Task: estimate the r²SCAN+rVV10 result for polar orthorhombic (Pca21) ZrO2 ((001) film at -1% biaxial strain, uniform polarization reversal through the tetragonal structure) (remark: this method missed its lab check; real films switch at far lower fields).
Answer: E_c,int from the path's maximum slope, forward direction 11.5 MV/cm and intrinsic coercive field for backward switching, from the steepest slope of the energy path 11.2 MV/cm

Q: What does r²SCAN+rVV10 give for polar orthorhombic (Pca21) ZrO2 with Ti on 6.25% of the cation sites ((001) film at -2% biaxial strain, one quasi-random Zr30Ti2O64 cell, uniform polarization reversal through the tetragonal structure) (remark: this method missed its lab check; real films switch at far lower fields)?
A: The E_c,int from the path's maximum slope, forward direction is 10.1 MV/cm and the intrinsic coercive field for backward switching, from the steepest slope of the energy path is 11.5 MV/cm.

Task: estimate the r²SCAN result for 12.5% Ce-substituted polar orthorhombic ZrO2 (space group Pca21), clustered dopant configuration (homogeneous switching, Pca2_1 → Pbcm → Pca2_1 with O crossing the cation planes, stress-free Zr28Ce4O64 cell) (remark: the same calculation in r2SCAN+rVV10 missed its lab check; real films switch at far lower fields).
Answer: E_c,int from the path's maximum slope, forward direction 14.1 MV/cm and intrinsic coercive field for backward switching, from the steepest slope of the energy path 14.1 MV/cm

Task: estimate the LDA result for wurtzite GaN doped with 16.7% Lu on the cation sites (stress-free, single Ga40Lu8N48 special quasirandom structure, collective polarization reversal through the hexagonal-BN-like intermediate) (remark: the same calculation in r2SCAN+rVV10 missed its lab check; real films switch at far lower fields).
Answer: E_c,int from the path's maximum slope, forward direction 30.5 MV/cm and intrinsic coercive field for backward switching, from the steepest slope of the energy path 30.5 MV/cm

Task: estimate the GGA-PBEsol result for Sc/F co-substituted polar orthorhombic ZrO2, Sc at 3.12% of the cation sublattice and F at 1.56% of the anion sublattice (zero stress, one Zr31ScO63F SQS supercell, coherent switching path through the t-phase) (remark: the same calculation in r2SCAN+rVV10 missed its lab check; real films switch at far lower fields).
Answer: E_c,int from the path's maximum slope, forward direction 11.1 MV/cm and intrinsic coercive field for backward switching, from the steepest slope of the energy path 10.4 MV/cm

Q: What does r²SCAN+rVV10 give for polar orthorhombic HfO2 with Ce substituting for 6.25% of the cations ((001) film, -2% biaxial strain, Hf30Ce2O64 SQS cell, homogeneous polarization switching via the tetragonal phase) (remark: this method missed its lab check; real films switch at far lower fields)?
A: The E_c,int from the path's maximum slope, forward direction is 17.6 MV/cm and the intrinsic coercive field for backward switching, from the steepest slope of the energy path is 17.3 MV/cm.

Q: What does r²SCAN give for polar orthorhombic (Pca21) HfO2 with Gd on 12.5% of the cation sites and Nb on 12.5% of the cation sites (stress-free, one quasi-random Hf24Gd4Nb4O64 cell, uniform polarization reversal through the tetragonal structure) (remark: the same calculation in r2SCAN+rVV10 missed its lab check; real films switch at far lower fields)?
A: The E_c,int from the path's maximum slope, forward direction is 8.0 MV/cm and the intrinsic coercive field for backward switching, from the steepest slope of the energy path is 11.1 MV/cm.

Q: What does r²SCAN give for wurtzite AlN with Zn on 2.08% of the cation sites and O on 2.08% of the anion sites (stress-free, one quasi-random Al47ZnN47O cell, uniform polarization reversal through the layered hexagonal structure) (remark: the same calculation in r2SCAN+rVV10 missed its lab check; real films switch at far lower fields)?
A: The E_c,int from the path's maximum slope, forward direction is 32.3 MV/cm and the intrinsic coercive field for backward switching, from the steepest slope of the energy path is 32.6 MV/cm.

Q: What does LDA give for wurtzite ZnO doped with 4.17% Ca on the cation sites (stress-free, single Zn46Ca2O48 special quasirandom structure, collective polarization reversal through the hexagonal-BN-like intermediate) (remark: the same calculation in r2SCAN+rVV10 missed its lab check; real films switch at far lower fields)?
A: The E_c,int from the path's maximum slope, forward direction is 18.7 MV/cm and the intrinsic coercive field for backward switching, from the steepest slope of the energy path is 18.8 MV/cm.

Q: What does GGA-PBEsol give for polar orthorhombic (Pca21) HfO2 ((111) thin film, -2% biaxial misfit strain, collective polarization reversal passing through the tetragonal structure) (remark: the same calculation in r2SCAN+rVV10 missed its lab check; real films switch at far lower fields)?
A: The E_c,int from the path's maximum slope, forward direction is 14.6 MV/cm and the intrinsic coercive field for backward switching, from the steepest slope of the energy path is 14.5 MV/cm.

Task: estimate the LDA result for wurtzite GaN with Zn on 12.5% of the cation sites and compensating vacancies on 4.17% of the N sites (stress-free, one quasi-random Ga42Zn6N46 cell, uniform polarization reversal through the layered hexagonal structure) (remark: the same calculation in r2SCAN+rVV10 missed its lab check; real films switch at far lower fields).
Answer: E_c,int from the path's maximum slope, forward direction 42.2 MV/cm and intrinsic coercive field for backward switching, from the steepest slope of the energy path 40.2 MV/cm

Task: estimate the LDA result for polar orthorhombic Hf0.5Zr0.5O2 with Ge substituting for 3.12% of the cations (fully relaxed, one Zr16Hf15GeO64 SQS, uniform shift-across (SA) switching path through Pbcm, O passing through the cation planes) (remark: the same calculation in r2SCAN+rVV10 missed its lab check; real films switch at far lower fields).
Answer: E_c,int from the path's maximum slope, forward direction 15.8 MV/cm and intrinsic coercive field for backward switching, from the steepest slope of the energy path 16.0 MV/cm

Task: estimate the GGA-PBEsol result for gadolinium-doped ZrO2 in the polar Pca2_1 phase, Gd on 6.25% of cation sites with compensating V_O on 1.56% of O sites (uniform switching with polar-spacer interchange, (001) film, ε_biax = -1%, one quasirandom Zr30Gd2O63 cell) (remark: the same calculation in r2SCAN+rVV10 missed its lab check; real films switch at far lower fields).
Answer: E_c,int from the path's maximum slope, forward direction 5.3 MV/cm and intrinsic coercive field for backward switching, from the steepest slope of the energy path 4.7 MV/cm

Q: What does r²SCAN+rVV10 give for wurtzite ZnO with Mg on 50% of the cation sites, with the dopants filling adjacent basal planes in turn (stress-free, Zn24Mg24O48 cell, uniform polarization reversal through the layered hexagonal structure) (remark: this method missed its lab check; real films switch at far lower fields)?
A: The E_c,int from the path's maximum slope, forward direction is 9.5 MV/cm and the intrinsic coercive field for backward switching, from the steepest slope of the energy path is 9.5 MV/cm.

Q: What does LDA give for aluminum-doped HfO2 in the polar Pca2_1 phase, Al on 6.25% of cation sites with compensating V_O on 1.56% of O sites ((001) film, -2% biaxial strain, Hf30Al2O63 SQS cell, homogeneous polarization switching via Pbcm with O crossing the cation planes) (remark: the same calculation in r2SCAN+rVV10 missed its lab check; real films switch at far lower fields)?
A: The E_c,int from the path's maximum slope, forward direction is 18.6 MV/cm and the intrinsic coercive field for backward switching, from the steepest slope of the energy path is 15.5 MV/cm.

Q: What does r²SCAN+rVV10 give for gadolinium-doped Hf0.5Zr0.5O2 in the polar Pca2_1 phase, Gd on 6.25% of cation sites with compensating V_O on 1.56% of O sites (all stresses relaxed to zero, one SQS model Hf15Zr15Gd2O63, homogeneous (not domain-wall) switching with polar and spacer layers swapped) (remark: this method missed its lab check; real films switch at far lower fields)?
A: The E_c,int from the path's maximum slope, forward direction is 10.6 MV/cm and the intrinsic coercive field for backward switching, from the steepest slope of the energy path is 7.9 MV/cm.

Task: estimate the r²SCAN result for wurtzite AlN doped with 16.7% Sc on the cation sites (+2% biaxially strained (0001) film, disorder represented by a single Al40Sc8N48 SQS, concerted polarization flip through the flat-layered hexagonal structure) (remark: the same calculation in r2SCAN+rVV10 missed its lab check; real films switch at far lower fields).
Answer: E_c,int from the path's maximum slope, forward direction 22.3 MV/cm and intrinsic coercive field for backward switching, from the steepest slope of the energy path 22.2 MV/cm

Task: estimate the r²SCAN result for wurtzite Al0.75Sc0.25N doped with 2.08% Y on the cation sites (stress-free, single Al35Sc12YN48 special quasirandom structure, collective polarization reversal through the hexagonal-BN-like intermediate) (remark: the same calculation in r2SCAN+rVV10 missed its lab check; real films switch at far lower fields).
Answer: E_c,int from the path's maximum slope, forward direction 18.6 MV/cm and intrinsic coercive field for backward switching, from the steepest slope of the energy path 17.8 MV/cm

Task: estimate the r²SCAN+rVV10 result for wurtzite Al0.67Sc0.33N doped with 16.7% Y on the cation sites (stress-free, single Al24Sc16Y8N48 special quasirandom structure, collective polarization reversal through the hexagonal-BN-like intermediate) (remark: this method missed its lab check; real films switch at far lower fields).
Answer: E_c,int from the path's maximum slope, forward direction 11.4 MV/cm and intrinsic coercive field for backward switching, from the steepest slope of the energy path 12.1 MV/cm

Q: What does LDA give for zinc-doped Hf0.5Zr0.5O2 in the polar Pca2_1 phase, Zn on 3.12% of cation sites with compensating V_O on 1.56% of O sites (zero stress, one Zr16Hf15ZnO63 SQS supercell, coherent switching path through the t-phase) (remark: the same calculation in r2SCAN+rVV10 missed its lab check; real films switch at far lower fields)?
A: The E_c,int from the path's maximum slope, forward direction is 10.5 MV/cm and the intrinsic coercive field for backward switching, from the steepest slope of the energy path is 9.4 MV/cm.

Q: What does r²SCAN+rVV10 give for polar orthorhombic ZrO2 with Si substituting for 6.25% of the cations ((001) film, -1% biaxial strain, Zr30Si2O64 SQS cell, homogeneous polarization switching via Pbcm with O crossing the cation planes) (remark: this method missed its lab check; real films switch at far lower fields)?
A: The E_c,int from the path's maximum slope, forward direction is 18.5 MV/cm and the intrinsic coercive field for backward switching, from the steepest slope of the energy path is 16.1 MV/cm.

Q: What does GGA-PBEsol give for polar orthorhombic (Pca21) Hf0.5Zr0.5O2 with Al on 6.25% of the cation sites and Ta on 6.25% of the cation sites (all stresses relaxed to zero, one SQS model Hf14Zr14Al2Ta2O64, homogeneous (not domain-wall) switching with polar and spacer layers swapped) (remark: the same calculation in r2SCAN+rVV10 missed its lab check; another path to the same state is lower; real films switch at far lower fields)?
A: The E_c,int from the path's maximum slope, forward direction is 11.4 MV/cm and the intrinsic coercive field for backward switching, from the steepest slope of the energy path is 9.7 MV/cm.

Task: estimate the GGA-PBEsol result for ytterbium-doped HfO2 in the polar Pca2_1 phase, Yb on 12.5% of cation sites with compensating V_O on 3.12% of O sites (zero stress, one Hf28Yb4O62 SQS supercell, coherent switching path through the t-phase) (remark: the same calculation in r2SCAN+rVV10 missed its lab check; real films switch at far lower fields).
Answer: E_c,int from the path's maximum slope, forward direction 9.1 MV/cm and intrinsic coercive field for backward switching, from the steepest slope of the energy path 3.5 MV/cm

Q: What does LDA give for wurtzite-type Al0.67Sc0.33N substituted with zinc on 12.5% of the cation sites and compensating nitrogen vacancies on 4.17% of the nitrogen sites (stress-free, single Al26Sc16Zn6N46 special quasirandom structure, collective polarization reversal through the hexagonal-BN-like intermediate) (remark: the same calculation in r2SCAN+rVV10 missed its lab check; real films switch at far lower fields)?
A: The E_c,int from the path's maximum slope, forward direction is 8.8 MV/cm and the intrinsic coercive field for backward switching, from the steepest slope of the energy path is 3.7 MV/cm.